1. monoclinic HfO2 (space group P21/c), Os on Hf's site, net spin 3 μB at charge +1 and 2 μB at charge 0: DFT-HSE06 (remark: such energies were too low in their lab check) photon energy of vertical emission on electron capture at charge +1, if radiative 2.21 eV, vertical optical ionization energy, electron to the conduction band, initial charge state 0 3.88 eV
2. substitutional nitrogen impurity (N_O) in low-density (4.75 g cm⁻³) amorphous InGaZnO4, in place of an O atom that had three In neighbors at 2.11, 2.14 and 2.26 Å, Fermi level at the bottom of the conduction band, with 1/2 N2 and 1/2 O2 as references: DD-PBE0 (remark: a learned potential made the glass; not checked against measurements, and a related check on crystals missed; one site in one model) formation energy of the defect in the +1 charge state 6.27 eV, formation energy of the defect in the -1 charge state 3.37 eV
3. bare TiN(100) surface relative to an amorphous Si3N4 surface with NH2 and NH densities of 4.3 and 4.3 nm⁻², initial uptake of bis(cyclopentadienyl)ruthenium after the inhibitor trimethoxy(propyl)silane (100 Pa; a full layer wherever it stays), 10 Pa precursor partial pressure: transition-state theory on r2SCAN+rVV10 (no better than guessing on published processes) (remark: this method missed its lab check on sticking probabilities; first steps on ideal surfaces, not a film's selectivity; one patch of a glass that a learned potential made; the limits are for a further step that takes 1 s or no time; the slab has a lower form; this approach missed its lab check on selectivity) lower limit of lg(r_TiN(100)/r_Si3N4) at 150 °C 1.5, lower limit of lg(r_TiN(100)/r_Si3N4) at 250 °C 11.1, lower limit of lg(r_TiN(100)/r_Si3N4) at 350 °C 9.5, upper bound of the log10 uptake-rate ratio of TiN(100) to Si3N4 at 150 °C 3.8, upper bound of the log10 uptake-rate ratio of TiN(100) to Si3N4 at 250 °C 16.0, upper bound of the log10 uptake-rate ratio of TiN(100) to Si3N4 at 350 °C 13.6
4. bare TiN(100), F atom (bonded to C; one of 4 alike) of intact adsorbed hexafluorobutadiene, coverage 0.86 per nm²: PBEsol ΔSCF on r2SCAN+rVV10 geometries (remark: not checked against measurements; partly dissociated, with a bond stretched by over 18%; at best metastable, as a reacted form is lower) ΔE_B(F 1s) vs. C4F6(g) (F bound to C, 1.31 Å from its heavy neighbor) after adding the work function Φ of the adsorbate-free surface -5.05 eV
5. dried amorphous SiO2, with strained, exposed Si and 1.4 free OH per nm², reaction SiCl4 → SiCl3* + Cl* (opening one of the surface's Si-O bonds), 1.45 nm² cell, gas at 10 Pa: transition-state theory on rev-vdW-DF2//r2SCAN+rVV10 (remark: this method missed its lab check on sticking probabilities; one patch of a glass that a learned potential made; the product can fall back, so it assumes a further step that takes 1 s; the slab has a lower form) log10 of the net rate per site in s⁻¹ at 150 °C, for this reaction in the absence of competing ones -2.9, log10 of the net rate per site in s⁻¹ at 250 °C, for this reaction in the absence of competing ones -2.4, log10 of the net rate per site in s⁻¹ at 350 °C, for this reaction in the absence of competing ones -3.3, log10 of the net rate per site in s⁻¹ at 450 °C, for this reaction in the absence of competing ones -4.6
6. thermal ALD of Al3Ti on Al-terminated Al3Ti(110) from Ti(N(CH3)2)3Cp, then Al(N(CH3)2)3, then H2, doses: 10 Pa for 2 s then 100 Pa for 10 s then 100 Pa for 10 s, with 5 s purges: a mean-field microkinetic model on optB88-vdW//rev-vdW-DF2 (worse than guessing on published processes) (remark: this model missed its lab check; the model has no sink for the precursor's carbon, so any that stays limits growth; saturation is unsure, as dense layers rebuild the surface; no growth of Al3Ti, with solid AlN favoured; that may be false, as this functional puts deposition too far uphill) net Al GPC at 200 °C 0.00 atoms/nm², net Ti GPC at 200 °C 0.00 atoms/nm², net Al GPC at 300 °C 0.00 atoms/nm², net Ti GPC at 300 °C 0.00 atoms/nm²
7. orthorhombic Y3WB7 (space group #63), r2SCAN-relaxed structure, a < c < b: PBEsol + Boltzmann transport with a constant relaxation time (remark: the same calculation in r2SCAN missed its lab check on Hall coefficients for a constant mean free path) ordinary R_H at 295 K (H ∥ a, low-field limit, negative if electron-like) -44.3 ×10⁻¹⁰ m³/C, ordinary Hall coefficient R_0 at 295 K in a weak field parallel to b (negative for electron-like carriers) -61.6 ×10⁻¹⁰ m³/C, low-field ordinary R_H (295 K, H ∥ c) -1.18 ×10⁻¹⁰ m³/C, ordinary R_H at 295 K (low-field limit, directional average, negative if electron-like) -35.7 ×10⁻¹⁰ m³/C
8. SiH2I2 adsorbed on hydroxylated monoclinic ZrO2(-111), with 4.5 bridging OH per nm², coverage 0.75 per nm², intact: r2SCAN+rVV10 (remark: at best metastable, as a reacted form is lower in r2SCAN+rVV10; a bond of the surface opens) shortest I(adsorbate)-Zr(surface) bond length 3.25 Å, shortest H(adsorbate)-Zr(surface) bond length 2.21 Å, shortest Si(adsorbate)-O(surface) bond length 1.78 Å, closest H···I hydrogen-bonding contact, surface O-H as donor 2.59 Å, largest-magnitude change in I-Si bond length on adsorption (signed) 0.361 Å, largest-magnitude change in Si-H bond length on adsorption (signed) 0.089 Å
9. amorphous In-Ga-Zn-O (In:Ga:Zn = 1:3:2), O atom (bonded to 1 Ga and 2 Zn; 3.91 Å from the defect) at interstitial H (charge +1; as a hydroxyl; nearest metals Ga at 2.3 Å, Zn at 2.4 Å, Zn at 2.7 Å, Zn at 2.7 Å and Ga at 3.2 Å): DFT-r2SCAN (remark: not checked against measurements; a learned potential made the glass; without the cell's charged background, about 0.2 eV higher per unit of positive charge; with the core hole its sign may differ) initial-state ΔBE(O 1s) vs. the O mean in the defect-free film 0.02 eV, O 1s BE shift (initial state only, same atom, defective minus pristine) 0.17 eV
10. cubic CoSi2 (space group #225), CaF2 prototype, tensile axis ∥ [100], constant hydrostatic P = 8 GPa, other σ_ij relaxed, σ = ε = 0 under pressure alone: DFT-r2SCAN (remark: run without spin, though a magnetic state lies lower at the highest stress; past the first instability in r2SCAN) strain perpendicular to both the pulling direction and [010] at 45% axial extension -9.8 %, strain perpendicular to both the pulling direction and [010] at 47.5% axial extension -10.0 %, strain perpendicular to both the pulling direction and [010] at 50% axial extension -10.2 %, strain perpendicular to both the pulling direction and [010] at 52.5% axial extension -10.4 %, strain perpendicular to both the pulling direction and [010] at 55% axial extension -10.6 %, strain perpendicular to both the pulling direction and [010] at 57.5% axial extension -10.8 %
11. otherwise H-passivated Si(001)-2×1 surface, reaction PH3(g) → PH2* + H* (dissociative adsorption) at neighbouring atoms of two dimers in one row (bare Si and bare Si), lateral cell area of 2.36 nm²: RPBE//r2SCAN+rVV10 (remark: not checked against measurements) adsorption energy of the reactant before it reacts (negative values mean binding) -0.62 eV, reaction energy from separated reactants to product -2.15 eV
12. bare cobalt(0001), reaction CoCp2 → C10H9Co* + H* (by C-H scission; CoCp2 = bis(cyclopentadienyl)cobalt) at a full inhibitor layer of aniline (bound by aniline → C6H6N* + ½ H2; 2.0 per nm²), in-plane cell area 1.47 nm², pressure of the gas 10 Pa: transition-state theory on optB88-vdW//r2SCAN+rVV10 (remark: not checked against measurements; an unconfirmed saddle; the inhibitors move aside, over an unknown barrier; with estimated vibrations) base-10 logarithm of the reactive sticking coefficient, 250 °C -4.3
13. TiCl4 adsorbed on H-terminated 4H-SiC(0001), with one H on each top Si atom, intact molecule, surface coverage 1.02 nm^-2: rev-vdW-DF2//r2SCAN+rVV10 (remark: not checked against measurements) binding energy to the surface (negative if bound) -0.29 eV
14. isolated neutral B–Al atom pair, for the lowest-energy unrestricted determinant found: scalar-relativistic r2SCAN mean-square total spin ⟨S²⟩ at a distance of 1.3 Å 2.37, mean-square total spin ⟨S²⟩ at a distance of 1.4 Å 2.46, mean-square total spin ⟨S²⟩ at a distance of 1.5 Å 2.49, mean-square total spin ⟨S²⟩ at a distance of 1.6 Å 2.49, mean-square total spin ⟨S²⟩ at a distance of 1.8 Å 2.44
15. polar orthorhombic (Pca21) Hf0.5Zr0.5O2 with Al on 3.12% of the cation sites and Ta on 3.12% of the cation sites, stress-free, one quasi-random Hf15Zr15AlTaO64 cell, uniform polarization reversal with oxygen crossing the cation planes, through Pbcm: DFT-PBEsol (remark: not checked against measurements) ΔE_sw (switching barrier) 148.4 meV per formula unit, energy offset of the reversed-polarization state from the starting state, without dopant migration -1.1 meV per formula unit, spontaneous polarization P_s (half the switched charge along c) 70.0 μC/cm2
16. gaseous Ni(Me-amd)2, Me-amd: N,N'-dimethylacetamidinato: ωB97M-V//PBE0-D3(BJ) energy of the triplet relative to the singlet 23.8 kJ/mol
17. AlH(CH3) adsorbed on Al-terminated RuAl(100) precovered with 22.3 Ru per nm², 1.07 nm² cell: rev-vdW-DF2 (remark: this method missed its lab check on clean surfaces; a bond is so stretched that an adsorbate may be little more than its pieces; the program warned about an electronic state; the layer is metastable) ΔE_form with Al(s) and CH4(g) as reference states -2.66 eV, ΔΔE_ads vs. clean surface (positive = weaker binding) -2.85 eV
18. gaseous Ta(NMe2)2: PBE0-D3(BJ) r(Ta-N) between the central atom and the ligand 1.929 Å, IAO net atomic charge on the central tantalum atom 0.42 e, net atomic charge of the central tantalum atom by Bader partitioning 1.07 e
19. (2×2) phase of fcc-site O on Ir(111) at 1/4 ML coverage, Cl atom (bonded to Si; one of 5 alike) of intact adsorbed Si2Cl6, 0.98 nm⁻² coverage: r2SCAN on r2SCAN+rVV10 geometries (remark: at best metastable, as a reacted form is lower) initial-state Bader charge of Cl (no core hole) -0.72 e, peak-to-peak variation of the initial-state chlorine 2p3/2 shift among like atoms 0.28 eV
20. beta-Si3N4 (space group P63/m), B on Si's site next to P on Si's site, charge -1, spin 1/2, about C1 symmetry, nucleus: Si with 4 N at 1.75 to 1.79 Å, 2.52 Å from the atom with the most spin: DD-PBE0 on HSE06 geometries (remark: this charge is never the stable one; the isotropic part lacks core polarization) ²⁹Si Fermi contact term -2.63 MHz, axial component b of the ²⁹Si hyperfine tensor (A∥ = a + 2b) -10.6 MHz
21. the gas-phase dissociation MoCpH(CO)3 → MoCp(CO)3 + H: ωB97M-V//ωB97X-D3(BJ) (remark: not checked against measurements) bond cleavage energy at 0 K 2.84 eV
22. gaseous GaH3(OMe2), name: (dimethyl ether)trihydridogallium: ωB97X-D3(BJ) net Hirshfeld charge on the Ga atom 0.23 e, net Hirshfeld charge on each monatomic H ligand of the central Ga -0.15 e, Hirshfeld charge on the dimethyl ether ligand 0.24 e
23. the gas-phase protolysis TiF4 + HI → TiF3I + HF: r2SCAN-D4//ωB97X-D3(BJ) (remark: the same calculation in ωB97M-V missed its lab check on activation energies) enthalpy of activation at 298 K (singlet pathway, from separated reactants) 48.5 kJ/mol
24. cubic In2O3, Mo substitutional on In (Mo_In), charge +3, on the In site with 6 O at 2.13 to 2.23 Å, atom: O with 1 Mo at 1.86 Å and 3 In at 2.36 to 2.44 Å, 1.9 Å from the defect: PBEsol ΔSCF on r2SCAN geometries (remark: such values missed their lab check) O 1s core-electron binding energy shift (ΔCEBE) relative to the pristine lattice 1.79 eV
25. SiF4 over a complete fcc-hollow H adlayer on Ru(0001), intact molecule, surface coverage 0.99 nm^-2: vdW-DF2 (remark: not checked against measurements) binding energy to the surface (negative if bound) -0.22 eV
26. gaseous BCl(OtBu), name: (tert-butoxo)chloroboron: ωB97M-V//ωB97X-D3(BJ) (remark: not checked against measurements) vertical IP 7.75 eV, AIE 5.93 eV, VEA 0.35 eV, adiabatic electron affinity (AEA) with the anion as a loose complex of fragments 1.41 eV, vertical detachment energy of the anion (weakly bound fragments) 4.44 eV
27. stack of α-In2Se3-type Ga2Se3 (fourfold side down), α-In2Se3-type Ga2Se3 (fourfold side up) and α-In2Se3-type Ga2Se3 (fourfold side down) (bottom to top) in AbBcA BaCcB CaAbC stacking, stacking written from the bottom layer up, anion sites capitalized: optB86b-vdW (remark: not checked against measurements) interlayer gap d between layers 1 and 2 from the bottom, measured between facing atomic planes 3.095 Å, interlayer gap d between layers 2 and 3 from the bottom, measured between facing atomic planes 3.211 Å
28. RhCl(CO)(a) → RhCl(a) + CO(a) on chlorine-precovered rhodium (111) at 3.0 Cl nm⁻², lateral cell area: 1.01 nm²: rev-vdW-DF2 (remark: this method missed its lab check on clean surfaces' barriers; the saddle has no imaginary mode on a rigid slab) activation barrier relative to the adsorbed reactant 0.72 eV, reverse reaction barrier with respect to separately adsorbed products 0.19 eV, transition-state energy relative to that on the clean surface, both referenced to the gas phase 0.24 eV
29. amorphous In-Ga-Zn oxide (In:Ga:Zn = 3:1:1), O atom (bonded to 2 In and 1 Ga; 3.84 Å from the defect) at an O vacancy holding one H (charge +1; as H on metal; the missing O was bonded to 3 In; nearest metals In at 2.1 Å, In at 2.1 Å, In at 2.1 Å, Ga at 3.5 Å and In at 3.8 Å): DFT-r2SCAN (remark: not checked against measurements; a learned potential made the glass; without the cell's charged background, about 0.2 eV higher per unit of positive charge; with the core hole its sign may differ) initial-state ΔBE(O 1s) vs. the O mean in the defect-free film 0.21 eV, O 1s BE shift (initial state only, same atom, defective minus pristine) -0.02 eV
30. CHF3 adsorbed on amorphous Al2O3 with 7.2 F per nm², intact molecule, surface coverage 0.90 nm^-2: HSE06-D3//r2SCAN+rVV10 (remark: not checked against measurements; one small patch, and a learned potential made the glass; the surface is metastable, as it has a lower form) binding energy to the surface (negative if bound) -0.61 eV
31. fluorite-type PtGa2 (space group Fm-3m): DFT-PBEsol length of lattice vector a 5.921 Å [experimental value: a = 5.923 Å (cubic)]
32. gaseous Ta(O)Me⁻, anion of: methyloxotantalum: ωB97M-V//ωB97X-D3(BJ) ground-state spin multiplicity (2S + 1) 2